Calculated properties

Ba2GeN2 (space group P4_2/mbc), neutral nitrogen vacancy (VN) by r²SCAN → change of the net moment by a vacancy 0.00 μB
Rb2Ge2SiO7 (space group Cc), (010) slab by r2SCAN+rVV10 → ionization potential 4.33 eV
In10MgSe10S6 (space group R3m) by DD-r2SCANH with spin-orbit coupling → excess of the least direct gap over the band gap by DD-r2SCANH 0.00 eV
Al3NiSi2O10 (space group Pca2_1) by r²SCAN → shear modulus 78 GPa, Young's modulus 202 GPa
Be2SnSiAs4 (space group Pc) by r²SCAN → volume 20.6 Å³ per atom
Al3Pt (space group Pnma) by r²SCAN → formation energy -0.70 eV per atom
VTaRh2O8 (space group Imm2) by HSE06 → calculated band gap 1.43 eV
NaGaO2 (space group Pna21) by HSE06 → formation energy -1.94 eV per atom
Li2TeO4 (space group P4_122) by r²SCAN → formation energy -1.70 eV per atom
NaMg3Pt2Ga2 (space group P3m1) by PBEsol → bulk modulus 70 GPa
Pt54RhRu5Er20 (space group I4) by r²SCAN → density 18.00 g/cm³, energy above competing phases 59 meV/atom, states at Fermi level 0.73 per eV per atom
Cs3Na9B4O12 (space group Cm) by r²SCAN → bulk modulus 51 GPa
AlFeLi2O4 (space group C222_1), (111) slab by r²SCAN (remark: may be polar) → surface energy 1.41 J/m²
CoAc2 (space group Pnma) by r²SCAN → largest atomic moment 1.42 μB, magnetisation 0.00 T, size of the spin polarisation at Fermi level 0.00 %, lead of parallel spins over the best other order -33 meV per magnetic atom
Zr2CoSb2 (space group F-43m) by a learned potential, on slabs that it relaxed and DFT didn't → mean surface energy of the equilibrium shape, from slabs that a learned potential relaxed and DFT didn't 1.60 J/m², share of the equilibrium shape on its main form of face, from slabs that a learned potential relaxed and DFT didn't 29 %, flatness of the equilibrium shape, from slabs that a learned potential relaxed and DFT didn't 1, elongation of the equilibrium shape, from slabs that a learned potential relaxed and DFT didn't 1, sphericity of the equilibrium shape, from slabs that a learned potential relaxed and DFT didn't 0.97
Sc2O2Te (space group P21/m) by r²SCAN → shear modulus 39 GPa, Young's modulus 103 GPa
V4Ga6Ca5O24 (space group I4_122), (100) slab by r²SCAN → surface energy 1.09 J/m²
NaIn7As6Te2 (space group P-4m2), (001) surface by r²SCAN (remark: may be polar) → surface energy 0.69 J/m²
Pd5S (space group I4/m) by r²SCAN → density 9.94 g/cm³, energy above competing phases 60 meV/atom, cohesive energy 4.03 eV/atom, states at Fermi level 0.47 per eV per atom
FeBiBr4 (space group P4/nnc) by r²SCAN → net magnetic moment 0.00 μB per atom
orthorhombic MgGeN2 (space group Pna21) by r2SCAN+rVV10 → volume 11.7 Å³ per atom
marcasite-type RuTe2 (space group Pnnm) by r2SCAN+rVV10 → density 8.63 g/cm³, energy above competing phases -413 meV/atom, cohesive energy 4.31 eV/atom [expt.: RuTe2 (pyrite, Pa-3): density 9.066 g/cm³]
Cu3Pt4 (space group R-3m) by r²SCAN → bulk modulus 226 GPa
Ca2Li3PN4 (space group C2/m), (110) slab by r²SCAN → surface energy 0.47 J/m²
Al3CdLiAs4 (space group P-43m), neutral cadmium vacancy (VCd), Cd-rich by r²SCAN → formation energy 2.86 eV
Nb4PS9 (space group P3m1), (0001) slab by r2SCAN+rVV10 → surface energy 0.07 J/m²
Ti2Te3S (space group Pm) by r2SCAN+rVV10 → formation energy -1.00 eV per atom
TeSeO4 (space group Ima2) by HSE06 → calculated least direct gap 4.31 eV
Ti3Ge2N6 (space group R-3m) by r²SCAN → formation energy -1.11 eV per atom
Ni4CoZr (space group F-43m) by r²SCAN → shear modulus 97 GPa, Young's modulus 250 GPa
ThLa6BaAs7S (space group P4/mmm) by r2SCAN+rVV10 → net magnetic moment 0.00 μB per atom
Pt8Al (space group I4/mmm), (301) surface by r²SCAN → adsorption energy of whole H2O in r2SCAN -0.78 eV